the aqueous cleavage of the Si-H bond of Si(SiH3)2F-H (a cluster model of silicon) by OH⁻, 3 further explicit waters, etchant at 1 mol/L, associative path
functional: ωB97M-V/SMD//B3LYP-D4
remark: this method missed its lab check; in ωB97M-V/SMD it lies below a neighboring minimum, so is no barrier from that side
ΔG(separated reactants → TS1) for Si-O formation with 2 H transfers at 25 °C: 30.1 kJ mol⁻¹

the aqueous cleavage of the Mo-O bond of MoO2(OH)-OMoO2OH (a cluster model of MoO3) by acetic acid, 3 further explicit waters, etchant at 1 mol/L, a path on which the metal first binds the new group
functional: r2SCAN-D4/SMD//B3LYP-D4
remark: this method missed its lab check; in ωB97M-V/SMD it lies below a neighboring minimum, so is no barrier from that side; includes the metal's uptake of water; the metal may hold too few waters; forms with a further bridge, which can be much lower, were left out
Gibbs free energy of the first transition state (Mo-O bond formation and H transfer) relative to the separated reactants at 25 °C: -4.8 kJ mol⁻¹
free energy of the Mo–O bond-breaking transition state TS4 relative to the isolated reactants at 25 °C: 18.4 kJ mol⁻¹

aqueous Ge(GeH₃)(SiH₃)(OH)-SiH₃ + F⁻ reaction (Ge–Si cleavage, SiGe cluster model), 3 further explicit waters, etchant at 1 mol/L, direct path with no adduct
functional: r2SCAN-D4/SMD//B3LYP-D4
remark: this method missed its lab check; no saddle was found, so a constrained structure stands in for it
Gibbs free energy of the first transition state (Ge-F bond formation and Ge-Si bond cleavage) relative to the separated reactants at 25 °C: 140.9 kJ mol⁻¹

aqueous-phase Si–N bond breaking by H₃PO₄ in silicon nitride modeled by the Si(NH₂)F₂-NHSiH₃ cluster, 3 further explicit waters, etchant at 1 mol/L, associative path
functional: ωB97M-V/C-PCM//B3LYP-D4
remark: this method missed its lab check; the vibrations don't confirm a saddle
G(TS1) − G(separated reactants) for Si–O formation at 25 °C: 36.6 kJ mol⁻¹

aqueous Ge(SiH₃)₂(OH)-SiH₃ + F⁻ reaction (Ge–Si cleavage, SiGe cluster model), 3 further explicit waters, etchant at 1 mol/L, associative path
functional: ωB97M-V/C-PCM//B3LYP-D4
remark: this method missed its lab check; no saddle was found, so a constrained structure stands in for it
G(TS1) − G(separated reactants) for Ge–F formation at 25 °C: 59.5 kJ mol⁻¹

aqueous cleavage of the Si-O bond of Si(OH)3-OH by H2O2 (keeping its O-O bond), 3 further explicit waters, etchant at 1 mol/L, associative path
functional: ωB97M-V/SMD//B3LYP-D4
remark: this method missed its lab check; in ωB97M-V/SMD it lies below a neighboring minimum, so is no barrier from that side
Gibbs free energy of the first transition state (Si-O bond formation and H transfer) relative to the separated reactants at 25 °C: 72.9 kJ mol⁻¹
Gibbs free energy of the second transition state (H transfer) relative to the separated reactants at 25 °C: 72.4 kJ mol⁻¹

NH₃-assisted hydrolysis of the Si–N bond in the silicon nitride cluster model Si(NH₂)₃-NH₂ in aqueous solution, 3 further explicit waters, etchant at 1 mol/L, associative path
functional: LC-ωPBE-D3(BJ)/SMD//B3LYP-D4
remark: this method missed its lab check; in ωB97M-V/SMD it lies below a neighboring minimum, so is no barrier from that side
Gibbs free energy of the first transition state (Si-O bond formation and H transfer) relative to the separated reactants at 25 °C: 62.6 kJ mol⁻¹
Gibbs free energy of the second transition state (H transfer) relative to the separated reactants at 25 °C: 62.8 kJ mol⁻¹

oxidation of the Si–Si bond in the silicon cluster model SiHF₂–SiH₃ by aqueous peracetic acid, 3 further explicit waters, etchant at 1 mol/L, multistep oxidation
functional: ωB97M-V/C-PCM//B3LYP-D4
remark: this method missed its lab check; in ωB97M-V/SMD it lies below a neighboring minimum, so is no barrier from that side
Gibbs free energy of the first transition state (Si-O bond formation and H transfer) relative to the separated reactants at 25 °C: 35.3 kJ mol⁻¹

aqueous-phase scission of the germanium–oxygen bond in Ge(OH)₃-OGeH₃ (a molecular model for GeO₂) by H₂O₂ (whose oxygen–oxygen bond stays intact), 3 further explicit waters, etchant at 1 mol/L, associative path
functional: ωB97M-V/C-PCM//B3LYP-D4
remark: this method missed its lab check; the vibrations don't confirm a saddle
G(TS1) − G(separated reactants) for Ge–O formation at 25 °C: 42.3 kJ mol⁻¹

breaking of the silicon-hydrogen bond in Si(GeH₃)F₂-H (a molecular model of SiGe) by the F⁻ ion in water, 3 further explicit waters, etchant at 1 mol/L, associative path
functional: DLPNO-CCSD(T)/CBS//B3LYP-D4 plus ωB97M-V/SMD solvation
remark: this method missed its lab check; no saddle was found, so a constrained structure stands in for it; in ωB97M-V/SMD it lies below a neighboring minimum, so is no barrier from that side
G(TS1) − G(separated reactants) for Si–F formation at 25 °C: 35.9 kJ mol⁻¹

Si–C scission (cluster: SiF₃-CH₃, model for: low-k SiCOH, etchant: aq. F⁻), 4 further explicit waters, etchant at 1 mol/L, associative path
functional: PBE0-D3(BJ)/SMD//B3LYP-D4
remark: this method missed its lab check; no saddle was found, so a constrained structure stands in for it; in ωB97M-V/SMD it lies below a neighboring minimum, so is no barrier from that side
G(TS1) − G(separated reactants) for Si–F formation at 25 °C: 31.1 kJ mol⁻¹

wet-chemical Si-H bond oxidation by aqueous H₂O₂ in a Si(SiH₃)(OH)₂-H cluster representing silicon, 3 further explicit waters, etchant at 1 mol/L, multistep oxidation
functional: ωB97M-V/SMD//B3LYP-D4
remark: this method missed its lab check; in ωB97M-V/SMD it lies below a neighboring minimum, so is no barrier from that side
Gibbs free energy of the first transition state (Si-O bond formation and H transfer) relative to the separated reactants at 25 °C: 66.6 kJ mol⁻¹

oxidation of the Si–Si bond in the silicon cluster model SiH₂(OH)–SiH₂F by aqueous peracetic acid, 3 further explicit waters, etchant at 1 mol/L, multistep oxidation
functional: PBE0-D3(BJ)/SMD//B3LYP-D4
remark: this method missed its lab check; in ωB97M-V/SMD it lies below a neighboring minimum, so is no barrier from that side
Gibbs free energy of the first transition state (Si-O bond formation and H transfer) relative to the separated reactants at 25 °C: 19.2 kJ mol⁻¹

Ge–H bond-breaking reaction between the OH⁻ anion and the Ge model cluster GeH(GeH₃)₂-H with water as solvent, 6 further explicit waters, etchant at 1 mol/L, direct path with no adduct
functional: r2SCAN-D4/SMD//B3LYP-D4
remark: this method missed its lab check; no saddle was found, so a constrained structure stands in for it
Gibbs free energy of the first transition state (Ge-O bond formation and Ge-H bond cleavage) relative to the separated reactants at 25 °C: 119.5 kJ mol⁻¹

Si–Si bond oxidation by H₂O₂ in water (SiH₂(OH)-Si(GeH₃)₃ cluster model of SiGe), 3 further explicit waters, etchant at 1 mol/L, multistep oxidation
functional: PBE0-D3(BJ)/SMD//B3LYP-D4
remark: this method missed its lab check; in ωB97M-V/SMD it lies below a neighboring minimum, so is no barrier from that side
ΔG(separated reactants → TS1) for Si-O formation with 2 H transfers at 25 °C: 73.3 kJ mol⁻¹
Gibbs free energy change from the isolated reactants to the second transition state (involving 2 H transfers) at 25 °C: 73.9 kJ mol⁻¹

the aqueous cleavage of the As-O bond of As(OH)2-OAs(OH)2 (a cluster model of the native oxide of a III-V compound of As) by acid hydrolysis with H3O⁺, 3 further explicit waters, etchant at 1 mol/L, associative path
functional: r2SCAN-D4/SMD//B3LYP-D4
remark: this method missed its lab check; in ωB97M-V/SMD it lies below a neighboring minimum, so is no barrier from that side; probably too high, as the hydronium must stay beside the bond
G(TS1) − G(separated reactants) for As–O formation at 25 °C: 58.7 kJ mol⁻¹
Gibbs free energy ΔG at 25 °C of the second transition state, in which the As–O bond breaks and H is transferred, referenced to infinitely separated reactants: 45.1 kJ mol⁻¹

hydrolysis of the Si–N bond in the silicon nitride cluster model Si(OH)₃-NHSiF₃ by water in aqueous solution, 3 further explicit waters, in pure water, associative path
functional: PBE0-D3(BJ)/SMD//B3LYP-D4
remark: this method missed its lab check; in ωB97M-V/SMD it lies below a neighboring minimum, so is no barrier from that side
ΔG(separated reactants → TS1) for Si-O formation with 2 H transfers at 25 °C: 75.2 kJ mol⁻¹

ethylenediamine-assisted Si–O hydrolysis step in the aqueous etching of SiO₂ (modeled by the SiF₃-OSiH₃ cluster), 3 further explicit waters, etchant at 1 mol/L, associative path
functional: ωB97M-V/C-PCM//B3LYP-D4
remark: this method missed its lab check; no saddle was found, so a constrained structure stands in for it; in ωB97M-V/SMD it lies below a neighboring minimum, so is no barrier from that side
Gibbs free energy of the first transition state (Si-O bond formation and H transfer) relative to the separated reactants at 25 °C: 29.1 kJ mol⁻¹

the aqueous cleavage of the Si-N bond of SiF3-NHSiH3 (a cluster model of silicon nitride) by NH3, 3 further explicit waters, etchant at 1 mol/L, associative path
functional: LC-ωPBE-D3(BJ)/SMD//B3LYP-D4
remark: this method missed its lab check; no saddle was found, so a constrained structure stands in for it; in ωB97M-V/SMD it lies below a neighboring minimum, so is no barrier from that side
Gibbs free energy of the first transition state (Si-O bond formation and H transfer) relative to the separated reactants at 25 °C: 30.9 kJ mol⁻¹

reaction of water with Si(OH)₃–CH(SiH₃)₂ (model compound for SiC or SiCO) that cleaves the Si–C linkage in aqueous solution, 3 further explicit waters, in pure water, associative path
functional: LC-ωPBE-D3(BJ)/SMD//B3LYP-D4
remark: this method missed its lab check; in ωB97M-V/SMD it lies below a neighboring minimum, so is no barrier from that side
ΔG(separated reactants → TS1) for Si-O formation with 2 H transfers at 25 °C: 95.2 kJ mol⁻¹

aqueous SiF₃-OSi(OH)₃ + F⁻ reaction (Si–O cleavage, SiO₂ cluster model), 3 further explicit waters, etchant at 1 mol/L, associative path
functional: r2SCAN-D4/SMD//B3LYP-D4
remark: this method missed its lab check; no saddle was found, so a constrained structure stands in for it; in ωB97M-V/SMD it lies below a neighboring minimum, so is no barrier from that side
G(TS1) − G(separated reactants) for Si–F formation at 25 °C: -1.7 kJ mol⁻¹

aqueous cleavage of the Ge-O bond of GeH2(GeH3)-OH (a cluster model of germanium) by HF2⁻, 3 further explicit waters, etchant at 1 mol/L, associative path
functional: ωB97M-V/C-PCM//B3LYP-D4
remark: this method missed its lab check; no saddle was found, so a constrained structure stands in for it
Gibbs free energy of the first transition state (Ge-F bond formation and H transfer) relative to the separated reactants at 25 °C: 65.0 kJ mol⁻¹
Gibbs energy at 25 °C of the second transition state, where the germanium–oxygen bond breaks, referenced to infinitely separated reactants: 41.3 kJ mol⁻¹

HCl-induced Ti–N bond rupture in the oxidized titanium nitride surface model Ti(OH)₃-NHTi(OH)₃ under aqueous conditions, 3 further explicit waters, etchant at 1 mol/L, its parts already together, a path on which the metal first binds the new group
functional: ωB97M-V/C-PCM//B3LYP-D4
remark: this method missed its lab check; in ωB97M-V/SMD it lies below a neighboring minimum, so is no barrier from that side; includes the metal's uptake of water; the metal may hold too few waters; forms with a further bridge, which can be much lower, were left out
G(TS1) − G(separated reactants) for Ti–Cl formation at 25 °C: -67.4 kJ mol⁻¹

HF-induced splitting of Ge(OH)F₂-OGe(OH)₃ (GeO₂ model cluster) at its Ge–O bond with H₃O⁺ as co-reactant under aqueous conditions, 3 further explicit waters, etchant at 1 mol/L, its parts already together, associative path
functional: LC-ωPBE-D3(BJ)/SMD//B3LYP-D4
remark: this method missed its lab check; in ωB97M-V/SMD it lies below a neighboring minimum, so is no barrier from that side
Gibbs free energy of the first transition state (Ge-F bond formation and H transfer) relative to the separated reactants at 25 °C: 30.3 kJ mol⁻¹
G_rel of the 3rd TS (H transfer, T = 25 °C, zero at separated reactants): -14.9 kJ mol⁻¹